Nb6WPt (100) [I4/mmm], 6.9 Å thick film / GGA-PBEsol / mean density of states in a window of roughly ±0.2 eV centred on E_F 1.191 states/eV per atom
Au2Cu, film with its surfaces parallel to the (001) planes, ca. 11 Å thick, outermost gold exchanged for palladium / HSE / mean density of states in a window of roughly ±0.2 eV centred on E_F 0.285 states/eV per atom
Nb5In2 [C2/m] / GGA-PBEsol / mean density of states in a window of roughly ±0.2 eV centred on E_F 0.896 states/eV per atom
Hf2PdCu [P4/mmm], (110) surface, 4.6 Å film / r²SCAN / mean density of states in a window of roughly ±0.2 eV centred on E_F 1.448 states/eV per atom
SrPtIn, film with its surfaces parallel to the (001) planes, thickness: approx. 14 Å, indexing: ordered cell / r²SCAN / mean density of states in a window of roughly ±0.2 eV centred on E_F 0.478 states/eV per atom
Hf6In2N [P-3m1] / r²SCAN / mean density of states in a window of roughly ±0.2 eV centred on E_F 0.817 states/eV per atom
HfNi3Ge2 (10-10) [P63/mmc], 3.5 Å thick film / r2SCAN+rVV10 / mean density of states in a window of roughly ±0.2 eV centred on E_F 0.921 states/eV per atom
MgAg8Sn2 (110) [C2/m], 3.9 Å thick film / HSE12s / mean density of states in a window of roughly ±0.2 eV centred on E_F 0.364 states/eV per atom
La5Sn2Ge [Pbam], (010) surface, 19.0 Å film / mBEEF / mean density of states in a window of roughly ±0.2 eV centred on E_F 0.986 states/eV per atom
GeSbTe3 [R3m], 2D slab, 2L / DFT-LDA (remark: doubtful) / mean density of states in a window of roughly ±0.2 eV centred on E_F 0.508 states/eV per atom
NbNi4Al5 [P4/mmm], (101) surface, 8.4 Å film / HISS+SOC / mean density of states in a window of roughly ±0.2 eV centred on E_F 0.330 states/eV per atom
Hf3Si2, film with its surfaces parallel to the (101) planes, ca. 8 Å thick, outermost hafnium exchanged for zirconium / r²SCAN / mean density of states in a window of roughly ±0.2 eV centred on E_F 0.749 states/eV per atom
PtPd5 [P-6m2], (11-20) surface, 8.2 Å film / r2SCAN+SOC / mean density of states in a window of roughly ±0.2 eV centred on E_F 2.098 states/eV per atom
UIrSn (10-10) [P-62m], 18.9 Å thick film / DFT-LDA / mean density of states in a window of roughly ±0.2 eV centred on E_F 2.159 states/eV per atom / spin polarization near E_F 82.39 % / largest local magnetic moment (spin contribution) 2.030 μB
Ti2AgCu3 [P3m1], (11-20) surface, 8.1 Å film / HSE / mean density of states in a window of roughly ±0.2 eV centred on E_F 0.536 states/eV per atom
Co2GaAl [Fm-3m], (110) surface, 10.0 Å film / GGA-PBEsol / mean density of states in a window of roughly ±0.2 eV centred on E_F 0.630 states/eV per atom
eta-TiNi3 (0001) [P63/mmc], 10.3 Å thick film / r²SCAN / mean density of states in a window of roughly ±0.2 eV centred on E_F 0.898 states/eV per atom
Co3Cu [P4/mmm] / r²SCAN / mean density of states in a window of roughly ±0.2 eV centred on E_F 0.605 states/eV per atom / ⟨v_F⟩ 4.309 10⁵ m/s / spin polarization near E_F -59.08 % / largest local magnetic moment (spin contribution) 1.844 μB
westerveldite (iron arsenide), (001) slab, 11.8 Å thick film / HSE (remark: not the ground state) / mean density of states in a window of roughly ±0.2 eV centred on E_F 0.203 states/eV per atom / spin polarization near E_F 17.52 % / largest local magnetic moment (spin contribution) 2.792 μB
SrRuGe3 (100) [I4mm], 13.3 Å thick film / WC / mean density of states in a window of roughly ±0.2 eV centred on E_F 0.589 states/eV per atom
Sc3Cu2Al [P4/mmm], (101) surface, 12.3 Å film / WC / mean density of states in a window of roughly ±0.2 eV centred on E_F 0.886 states/eV per atom
ZrIrSi, film with its surfaces parallel to the (100) planes, ca. 13 Å thick, outermost silicon exchanged for germanium / HSE / mean density of states in a window of roughly ±0.2 eV centred on E_F 0.501 states/eV per atom
Ru4Ni3 [C2/m], (100) surface, 8.5 Å film / HSE / mean density of states in a window of roughly ±0.2 eV centred on E_F 0.882 states/eV per atom
LaZnAsN [R3m], (11-20) surface, 4.0 Å film / GGA-PBEsol / mean density of states in a window of roughly ±0.2 eV centred on E_F 0.876 states/eV per atom